DFT (LDA) run on NiPtTe₂ (R3m, rhombohedral), +1% biaxial strain in the (0001) plane, other dimensions held finished: D(E) averaged from about 0.2 eV below to about 0.2 eV above E_F = 0.511 states/eV per atom, average electron speed at the Fermi level = 6.823 10⁵ m/s, energy difference ΔE with respect to the unstrained lattice = 2.742 meV/atom, mean in-plane stress σ_∥ (positive = tensile) = 2.164 GPa
DFT-r2SCAN run on PtCo₇Fe₈ (P4/mmm, tetragonal) finished: magnetic moment per atom = 2.3 μB/atom
EAM (force field) run on Cu₃AgPt (Cm, monoclinic) (remark: without LO-TO splitting) finished: highest-frequency Γ mode without LO–TO splitting = 235 cm-1
DFT-PBEsol run on Ni₉Fe₂Mn (P3̄m1, trigonal) finished: volume = 11 Å3/atom
PBE+U run on melilite-type Gd₂Si₃N₄O₃ finished: volume = 12 Å3/atom
DFT-PBEsol run on Al₂ScGaO₆ (R3, rhombohedral), +2% biaxial strain in the (0001) plane finished: mean in-plane stress σ_∥ (positive = tensile) = 9.236 GPa
DFT-PBE run on ReCaH₉ (P6₃/mmc, hexagonal) finished: hole conductivity effective mass (directional harmonic mean) = 0.570 m0, arithmetic mean of the Voigt and Reuss shear moduli = 12.53 GPa, E_Hill = 34.17 GPa, C11 = 70.15 GPa, C12 = 22.99 GPa
DFT (LDA) run on AlZn₂Li₂Sb (R3m, rhombohedral), +1% uniaxial strain along [0001] finished: volume = 18 Å3/atom
r2SCAN+rVV10 run on SnCdO₂ (P4mm, tetragonal) finished: enthalpy of formation = -1.1 eV per atom
PBE+D3 run on Hg (P6/mmm, hexagonal) finished: average electron speed at the Fermi level = 10.30 10⁵ m/s
PBE+U run on Mn₃VAg₄O₈ (P2/m, monoclinic) finished: theoretical band gap on the k-point mesh, which may exceed the true gap (0 if below 0.1 eV) = 0.00 eV
DFT-r2SCAN run on WBa₂TeO₈ (I4̄, tetragonal) finished: theoretical bandgap energy = 3.8 eV
DFT-PBE run on Ga₂SeS, 2D form finished: mean nearest-neighbour distance = 2.429 Å, thickness t measured between outermost atomic centres = 4.729 Å, lattice parameter a = 3.721 Å, ⟨d⟩ from the Ga site to its 4 NNs = 2.439 Å
PET-MAD-S 1.6+D3(BJ) (machine-learned potential) run on GeS2 (P42/nmc) finished: frequency of the lowest Γ-point optical mode (negative values denote imaginary frequencies) = 37.71 cm-1
DFT-PBE run on MgCo₄Ge (P6̄m2, hexagonal), at 5 GPa finished: volume = 12 Å3/atom
PBE+D3(BJ) run on Sn₂SSe₃ (P3̄m1, trigonal), -3% biaxial strain in the (0001) plane finished: energy difference ΔE with respect to the unstrained lattice = 18.59 meV/atom, mean in-plane stress σ_∥ (positive = tensile) = -4.189 GPa
DFT-r2SCAN run on rutile TiO₂ (remark: doubtful: it includes the strain energy of another functional's geometry) finished: enthalpy of formation = -3.4 eV per atom [expt.: formation enthalpy -945 kJ/mol (rutile, 298 K)]
HSE06@PBE run on MgCdTe₂ (P3m1, trigonal), +1.6% biaxial strain in the (0001) plane, other dimensions held finished: theoretical smallest direct gap = 1.997 eV
revPBE run on WFe (Cmmm) finished: D(E) averaged from about 0.4 eV below to about 0.4 eV above E_F = 0.744 states/eV per atom, largest local magnetic moment (spin contribution) = 2.047 μ_B
DFT-r2SCAN run on Cu₅V₂O₆ (P1, triclinic) finished: magnetic moment per atom = 0.2 μB/atom
DFT-PBE run on ZnLiCsF₄ (P4/mmm, tetragonal) finished: hole conductivity effective mass (directional harmonic mean) = 1.808 m0
PET-OMAD-S (machine-learned potential) run on BiSbTe3, sheet finished: enthalpy of formation = -0.1 eV per atom
PET-OMat-S+D3(BJ) (machine-learned potential) run on In2Ga3P4As (Imm2), -0.8% biaxial strain in the (010) plane finished: volume = 23 Å3/atom
DFT-r2SCAN run on TiHfLaKO₆ (F4̄3m, cubic) finished: enthalpy of formation = -3.5 eV per atom